DFT results

r2SCAN+U predicts that KNp(SO4)2 [P-1] has an average QTAIM atomic volume of K of 18.1 Å³, an average QTAIM atomic volume of Np of 18.5 Å³, an average QTAIM atomic volume of S of 3.4 Å³ and an average QTAIM atomic volume of O of 14.5 Å³.

r2SCAN gives VO(AsO4) [Pnma] an average QTAIM atomic volume of V of 6.6 Å³, an average QTAIM atomic volume of As of 7.6 Å³ and an average QTAIM atomic volume of O of 15.3 Å³.

r2SCAN predicts that MnRh4Al5 [P4/mmm] has an average QTAIM atomic volume of Mn of 16.3 Å³, an average QTAIM atomic volume of Rh of 21.6 Å³ and an average QTAIM atomic volume of Al of 6.1 Å³.

r2SCAN predicts that Sc2Si [Pnma] has an average QTAIM atomic volume of Sc of 13.5 Å³ and an average QTAIM atomic volume of Si of 34.4 Å³.

r2SCAN+rVV10 gives Sb5O7I [P21/c] an average QTAIM atomic volume of Sb of 20.4 Å³, an average QTAIM atomic volume of O of 14.3 Å³ and an average QTAIM atomic volume of I of 44.6 Å³.

r2SCAN+U+rVV10 gives BaMnCl5 [Cc] an average QTAIM atomic volume of Ba of 26.9 Å³, an average QTAIM atomic volume of Mn of 9.9 Å³ and an average QTAIM atomic volume of Cl of 27.4 Å³.

r2SCAN gives La6NiPt2 [P21/c] an average QTAIM atomic volume of La of 29.8 Å³, an average QTAIM atomic volume of Ni of 24.7 Å³ and an average QTAIM atomic volume of Pt of 35.8 Å³.

r2SCAN gives ordered ScMg0.8Zn0.2 [P4/mmm] an average QTAIM atomic volume of Sc of 17.1 Å³, an average QTAIM atomic volume of Mg of 26.6 Å³ and an average QTAIM atomic volume of Zn of 30.9 Å³.